r2SCAN+rVV10 predicts that Tl2PtSiS4 (I4/mcm) has a density-of-states mass of the electrons of 0.854 mₑ, an electron mass in the lightest direction of 0.151 mₑ, an electron mass in the heaviest direction of 1.356 mₑ, an electrons' distance to the next band at their edge of 0.77 eV, a density-of-states mass of the holes of 0.52 mₑ and a hole mass in the lightest direction of 0.427 mₑ.
r2SCAN+rVV10 gives LuCuTe<sub>2</sub> (P2<sub>1</sub>/m) a density-of-states mass of the electrons of 1.79 mₑ, an electron mass in the lightest direction of 0.27 mₑ, an electron mass in the heaviest direction of 4.80 mₑ, an electrons' distance to the next band at their edge of 0.00 eV, a density-of-states mass of the holes of 0.50 mₑ and a hole mass in the lightest direction of 0.25 mₑ.
DFT-r2SCAN gives Sr2ZnTeO6 (I4/m) a density-of-states mass of the electrons of 0.35 mₑ, an electron mass in the lightest direction of 0.33 mₑ, an electron mass in the heaviest direction of 0.36 mₑ, an electrons' distance to the next band at their edge of 3.79 eV, a density-of-states mass of the holes of 3.58 mₑ and a hole mass in the lightest direction of 1.65 mₑ.
DFT-r2SCAN predicts that alamosite (PbSiO<sub>3</sub>) has a density-of-states mass of the electrons of 1.74 mₑ, an electron mass in the lightest direction of 0.53 mₑ, an electron mass in the heaviest direction of 4.56 mₑ, an electrons' distance to the next band at their edge of 0.27 eV, a density-of-states mass of the holes of 4.59 mₑ and a hole mass in the lightest direction of 1.25 mₑ.
r2SCAN+rVV10 predicts that AgHgSI (Pna2<sub>1</sub>) has a density-of-states mass of the electrons of 0.31 mₑ, an electron mass in the lightest direction of 0.23 mₑ, an electron mass in the heaviest direction of 0.37 mₑ, an electrons' distance to the next band at their edge of 1.15 eV, a density-of-states mass of the holes of 3.37 mₑ and a hole mass in the lightest direction of 0.88 mₑ.
DFT-r2SCAN predicts that SrBe<sub>3</sub>O<sub>4</sub> (P-62c) has a density-of-states mass of the electrons of 0.51 mₑ, an electron mass in the lightest direction of 0.48 mₑ, an electron mass in the heaviest direction of 0.61 mₑ, an electrons' distance to the next band at their edge of 0.67 eV, a density-of-states mass of the holes of 3.30 mₑ and a hole mass in the lightest direction of 1.14 mₑ.
r2SCAN+D4 gives BiBr<sub>3</sub> (P2<sub>1</sub>/c) a density-of-states mass of the electrons of 0.87 mₑ, an electrons' least distance to the next band, among the states near their edge of 0.42 eV, an electron mass in the lightest direction of 0.44 mₑ, an electron mass in the heaviest direction of 2.62 mₑ, an electrons' distance to the next band at their edge of 0.54 eV and a density-of-states mass of the holes of 5.17 mₑ.
DFT-r2SCAN gives FrPb<sub>2</sub>Ta<sub>3</sub>O<sub>10</sub> (Amm2) a density-of-states mass of the electrons of 1.69 mₑ, an electron mass in the lightest direction of 0.41 mₑ, an electrons' distance to the next band at their edge of 0.00 eV, a density-of-states mass of the holes of 1.85 mₑ, a hole mass in the lightest direction of 0.56 mₑ and a hole mass in the heaviest direction of 35.53 mₑ.
r2SCAN+rVV10 predicts that alpha-MnTe (P6<sub>3</sub>/mmc) has a density-of-states mass of the electrons of 3.64 mₑ, an electron mass in the lightest direction of 0.59 mₑ, an electron mass in the heaviest direction of 2.64 mₑ, an electrons' distance to the next band at their edge of 1.13 eV, a density-of-states mass of the holes of 0.63 mₑ and a hole mass in the lightest direction of 0.21 mₑ. In the lab, it shows a hole mass of 0.35 m_e (hexagonal, single crystal, 2.5e+17 carriers per cm³, 100 K, p-type, from thermopower and resistivity).
r2SCAN+rVV10 gives CdSb<sub>2</sub>S<sub>3</sub>I<sub>2</sub> (C2/m) a density-of-states mass of the electrons of 1.17 mₑ, an electron mass in the lightest direction of 0.16 mₑ, an electron mass in the heaviest direction of 4.33 mₑ, an electrons' distance to the next band at their edge of 0.45 eV, a density-of-states mass of the holes of 2.00 mₑ and a hole mass in the lightest direction of 0.30 mₑ.
DFT-r2SCAN predicts that MgMoTe<sub>2</sub>Cl<sub>2</sub> (P3m1) has a density-of-states mass of the electrons of 2.33 mₑ, an electron mass in the lightest direction of 0.60 mₑ, an electrons' distance to the next band at their edge of 0.92 eV, a density-of-states mass of the holes of 2.57 mₑ, a hole mass in the lightest direction of 0.75 mₑ and a holes' distance to the next band at their edge of 1.86 eV.
r2SCAN+rVV10 gives BiCl (C2/m) a density-of-states mass of the electrons of 0.32 mₑ, an electron mass in the lightest direction of 0.16 mₑ, an electron mass in the heaviest direction of 1.46 mₑ, an electrons' distance to the next band at their edge of 0.12 eV, a density-of-states mass of the holes of 0.54 mₑ and a hole mass in the lightest direction of 0.17 mₑ.
r2SCAN+rVV10 predicts that ordered CrSeI<sub>0.5</sub>Br<sub>0.5</sub> (Ama2) has a density-of-states mass of the electrons of 0.29 mₑ, an electron mass in the lightest direction of 0.04 mₑ, an electron mass in the heaviest direction of 2.58 mₑ, an electrons' distance to the next band at their edge of 0.25 eV, a density-of-states mass of the holes of 1.75 mₑ and a hole mass in the lightest direction of 0.10 mₑ.
r2SCAN+rVV10 gives double perovskite Sr2AlTaO6 (Fm-3m) a density-of-states mass of the electrons of 2.53 mₑ, an electron mass in the lightest direction of 0.98 mₑ, an electron mass in the heaviest direction of 0.98 mₑ, an electrons' distance to the next band at their edge of 0.00 eV, a density-of-states mass of the holes of 5.05 mₑ and a hole mass in the lightest direction of 1.78 mₑ.
DFT-r2SCAN gives Zn3BeS4 (Pmm2) a density-of-states mass of the electrons of 0.26 mₑ, an electron mass in the lightest direction of 0.24 mₑ, an electron mass in the heaviest direction of 0.32 mₑ, an electrons' distance to the next band at their edge of 0.33 eV, a density-of-states mass of the holes of 1.15 mₑ and a hole mass in the lightest direction of 0.32 mₑ.
r2SCAN+rVV10 predicts that Rb<sub>2</sub>Sn<sub>2</sub>O<sub>3</sub> (R-3m) has a density-of-states mass of the electrons of 0.77 mₑ, an electron mass in the lightest direction of 0.40 mₑ, an electron mass in the heaviest direction of 0.60 mₑ, an electrons' distance to the next band at their edge of 0.00 eV, a density-of-states mass of the holes of 0.24 mₑ and a hole mass in the lightest direction of 0.22 mₑ.
DFT-r2SCAN gives Tl<sub>2</sub>CdBr<sub>8</sub> (P-3) a density-of-states mass of the electrons of 0.31 mₑ, an electron mass in the lightest direction of 0.32 mₑ, an electron mass in the heaviest direction of 0.33 mₑ, an electrons' distance to the next band at their edge of 0.72 eV, a density-of-states mass of the holes of 12.71 mₑ and a hole mass in the lightest direction of 8.35 mₑ.
r2SCAN+rVV10 gives NaZn<sub>2</sub>GaTe<sub>4</sub> (I-42m) a density-of-states mass of the electrons of 0.15 mₑ, an electron mass in the lightest direction of 0.15 mₑ, an electron mass in the heaviest direction of 0.16 mₑ, an electrons' distance to the next band at their edge of 1.17 eV, a density-of-states mass of the holes of 0.91 mₑ and a hole mass in the lightest direction of 0.62 mₑ.
DFT-r2SCAN predicts that Sr<sub>3</sub>CdTa<sub>2</sub>O<sub>9</sub> (P-3m1) has a density-of-states mass of the electrons of 1.03 mₑ, an electron mass in the lightest direction of 0.81 mₑ, an electron mass in the heaviest direction of 1.95 mₑ, an electrons' distance to the next band at their edge of 0.25 eV, a density-of-states mass of the holes of 5.91 mₑ and a hole mass in the lightest direction of 0.87 mₑ.
r2SCAN+rVV10 predicts that InSeCl (R3m) has a density-of-states mass of the electrons of 1.10 mₑ, an electron mass in the lightest direction of 0.45 mₑ, an electron mass in the heaviest direction of 0.71 mₑ, an electrons' distance to the next band at their edge of 2.96 eV, a density-of-states mass of the holes of 4.37 mₑ and a hole mass in the lightest direction of 0.72 mₑ.
DFT-r2SCAN gives CsPb<sub>2</sub>Nb<sub>3</sub>O<sub>10</sub> (Pmc2<sub>1</sub>) a density-of-states mass of the electrons of 1.75 mₑ, an electron mass in the lightest direction of 0.44 mₑ, an electrons' distance to the next band at their edge of 0.00 eV, a density-of-states mass of the holes of 1.99 mₑ, a hole mass in the lightest direction of 0.56 mₑ and a holes' distance to the next band at their edge of 0.00 eV.
DFT-r2SCAN predicts that PbY4Ge3O14 (R-3m) has a density-of-states mass of the electrons of 0.48 mₑ, an electron mass in the lightest direction of 0.46 mₑ, an electron mass in the heaviest direction of 0.58 mₑ, an electrons' distance to the next band at their edge of 1.88 eV, a density-of-states mass of the holes of 6.95 mₑ and a hole mass in the lightest direction of 1.30 mₑ.
DFT-r2SCAN predicts that BaGaSbO (P63mc) has a density-of-states mass of the electrons of 0.26 mₑ, an electron mass in the lightest direction of 0.08 mₑ, an electron mass in the heaviest direction of 3.95 mₑ, an electrons' distance to the next band at their edge of 0.09 eV, a density-of-states mass of the holes of 1.17 mₑ and a hole mass in the lightest direction of 0.34 mₑ.
DFT-r2SCAN predicts that CaSc2O4 (Pnma) has a density-of-states mass of the electrons of 1.13 mₑ, an electron mass in the lightest direction of 0.65 mₑ, an electron mass in the heaviest direction of 1.97 mₑ, an electrons' distance to the next band at their edge of 0.51 eV, a density-of-states mass of the holes of 2.78 mₑ and a hole mass in the lightest direction of 1.45 mₑ.